First-principles data

Ba2Ag2In (P4/mbm) was studied in r2SCAN, where its interband contribution to ε2 at 0.5 eV equals 62, its interband contribution to ε2 at 0.75 eV equals 29, its interband contribution to ε2 at 1 eV equals 24, its interband contribution to ε2 at 1.25 eV equals 16, its interband contribution to ε2 at 1.5 eV equals 14 and its interband contribution to ε2 at 2 eV equals 9.7. Within r2SCAN, Ca2MgBiN (#123) is found to have an interband contribution to ε2 at 0.5 eV of 4.4, an interband contribution to ε2 at 0.75 eV of 4.2, an interband contribution to ε2 at 1 eV of 3.8, an interband contribution to ε2 at 1.25 eV of 3.5, an interband contribution to ε2 at 1.5 eV of 3.6 and an interband contribution to ε2 at 2 eV of 3.9. Mg3Au2Al (#72) was studied in r2SCAN, where its interband contribution to ε2 at 3 eV equals 8.8 and its interband contribution to ε2 at 5 eV equals 2.3. CaPtAl2Si (#107) was studied in r2SCAN, where its interband contribution to ε2 at 0.5 eV equals 12, its interband contribution to ε2 at 0.75 eV equals 9.8, its interband contribution to ε2 at 1 eV equals 9.7, its interband contribution to ε2 at 1.25 eV equals 16, its interband contribution to ε2 at 1.5 eV equals 12 and its interband contribution to ε2 at 2 eV equals 22. Within r2SCAN, Sr3Ag9Al2 (#71) is found to have an interband contribution to ε2 at 3 eV of 3.5 and an interband contribution to ε2 at 5 eV of 4.4. FeNiPt2 (#139) was studied in r2SCAN, where its interband contribution to ε2 at 0.5 eV equals 54, its interband contribution to ε2 at 0.75 eV equals 33, its interband contribution to ε2 at 1 eV equals 22, its interband contribution to ε2 at 1.25 eV equals 28, its interband contribution to ε2 at 1.5 eV equals 31 and its interband contribution to ε2 at 2 eV equals 36. Within r2SCAN, NdNi2As2 (I4/mmm) is found to have an interband contribution to ε2 at 3 eV of 9.8 and an interband contribution to ε2 at 5 eV of 8.6. Within r2SCAN, Ti4Ir5In (#123) is found to have an interband contribution to ε2 at 3 eV of 24 and an interband contribution to ε2 at 5 eV of 15. HoRhSn (P-62m) was studied in r2SCAN, where its interband contribution to ε2 at 3 eV equals 16 and its interband contribution to ε2 at 5 eV equals 9.4. Rh3IrPt4 (C2/m) was studied in r2SCAN, where its interband contribution to ε2 at 0.5 eV equals 189, its interband contribution to ε2 at 0.75 eV equals 89, its interband contribution to ε2 at 1 eV equals 55, its interband contribution to ε2 at 1.25 eV equals 43, its interband contribution to ε2 at 1.5 eV equals 39 and its interband contribution to ε2 at 2 eV equals 24. NbV2C2 (#166) was studied in r2SCAN, where its interband contribution to ε2 at 3 eV equals 16 and its interband contribution to ε2 at 5 eV equals 11. Within r2SCAN+rVV10, HgOsO4 (C2/c) is found to have an interband contribution to ε2 at 3 eV of 1.2 and an interband contribution to ε2 at 5 eV of 2.7. Within r2SCAN, WAl5 (#167) is found to have an interband contribution to ε2 at 0.5 eV of 11, an interband contribution to ε2 at 0.75 eV of 8.1, an interband contribution to ε2 at 1 eV of 20, an interband contribution to ε2 at 1.25 eV of 32, an interband contribution to ε2 at 1.5 eV of 29 and an interband contribution to ε2 at 2 eV of 29. Within r2SCAN, LaAuGa (#12) is found to have an interband contribution to ε2 at 3 eV of 7.6 and an interband contribution to ε2 at 5 eV of 8.0. Within r2SCAN, Sc2Ru2Si2C (C2/m) is found to have an interband contribution to ε2 at 0.5 eV of 31, an interband contribution to ε2 at 0.75 eV of 28, an interband contribution to ε2 at 1 eV of 35, an interband contribution to ε2 at 1.25 eV of 27, an interband contribution to ε2 at 1.5 eV of 19 and an interband contribution to ε2 at 2 eV of 19. Within r2SCAN+rVV10, In2SnBi3 (#11) is found to have an interband contribution to ε2 at 3 eV of 7.2 and an interband contribution to ε2 at 5 eV of 2.7. Within r2SCAN, ScTaAg (#129) is found to have an interband contribution to ε2 at 0.5 eV of 45, an interband contribution to ε2 at 0.75 eV of 24, an interband contribution to ε2 at 1 eV of 19, an interband contribution to ε2 at 1.25 eV of 26, an interband contribution to ε2 at 1.5 eV of 23 and an interband contribution to ε2 at 2 eV of 20. Within r2SCAN, Zr4Ru3Ir (#47) is found to have an interband contribution to ε2 at 0.5 eV of 64, an interband contribution to ε2 at 0.75 eV of 39, an interband contribution to ε2 at 1 eV of 29, an interband contribution to ε2 at 1.25 eV of 25, an interband contribution to ε2 at 1.5 eV of 24 and an interband contribution to ε2 at 2 eV of 19. Pd3PtZn (#15) was studied in r2SCAN, where its interband contribution to ε2 at 0.5 eV equals 106, its interband contribution to ε2 at 0.75 eV equals 76, its interband contribution to ε2 at 1 eV equals 53, its interband contribution to ε2 at 1.25 eV equals 46, its interband contribution to ε2 at 1.5 eV equals 38 and its interband contribution to ε2 at 2 eV equals 22. Within r2SCAN, NbPt9Cu2 (#123) is found to have an interband contribution to ε2 at 3 eV of 15 and an interband contribution to ε2 at 5 eV of 6.1. Ca3RhPd (Fmmm) was studied in r2SCAN, where its interband contribution to ε2 at 0.5 eV equals 40, its interband contribution to ε2 at 0.75 eV equals 20, its interband contribution to ε2 at 1 eV equals 20, its interband contribution to ε2 at 1.25 eV equals 16, its interband contribution to ε2 at 1.5 eV equals 11 and its interband contribution to ε2 at 2 eV equals 12. AgAu6 (#148) was studied in r2SCAN, where its interband contribution to ε2 at 3 eV equals 5.3 and its interband contribution to ε2 at 5 eV equals 4.3. SrAu3 (#47) was studied in r2SCAN, where its interband contribution to ε2 at 3 eV equals 5.3 and its interband contribution to ε2 at 5 eV equals 4.2. BaIr12B6 (#166) was studied in r2SCAN, where its interband contribution to ε2 at 3 eV equals 17 and its interband contribution to ε2 at 5 eV equals 8.8. MgRuIr2Ga4 (#166) was studied in r2SCAN, where its interband contribution to ε2 at 3 eV equals 10 and its interband contribution to ε2 at 5 eV equals 9.0. Within r2SCAN, Fe5Zn2Ga (I4/mmm) is found to have an interband contribution to ε2 at 3 eV of 11 and an interband contribution to ε2 at 5 eV of 7.4. Sr2LaY (#99) was studied in r2SCAN, where its interband contribution to ε2 at 3 eV equals 4.6 and its interband contribution to ε2 at 5 eV equals 1.9. Ti4ZnC2S (#187) was studied in r2SCAN, where its interband contribution to ε2 at 3 eV equals 13 and its interband contribution to ε2 at 5 eV equals 11. Within r2SCAN, Y2NiZn (#38) is found to have an interband contribution to ε2 at 3 eV of 7.8 and an interband contribution to ε2 at 5 eV of 4.1. Within r2SCAN, Au2SnSb (P4/mmm) is found to have an interband contribution to ε2 at 0.5 eV of 50, an interband contribution to ε2 at 0.75 eV of 31, an interband contribution to ε2 at 1 eV of 31, an interband contribution to ε2 at 1.25 eV of 27, an interband contribution to ε2 at 1.5 eV of 25 and an interband contribution to ε2 at 2 eV of 25. ScCuAg2 (#119) was studied in r2SCAN, where its interband contribution to ε2 at 3 eV equals 12 and its interband contribution to ε2 at 5 eV equals 5.5. Within r2SCAN, BaCu2Zn5 (Immm) is found to have an interband contribution to ε2 at 3 eV of 5.8 and an interband contribution to ε2 at 5 eV of 3.8.